At the DFT-PBEsol level, a neutral native Zn interstitial (Zn_i) in ZnV2O6 in No. 38 (supercell of 36 atoms) shows a maximum spin magnetic moment on a single atom of 0.423 μ_B.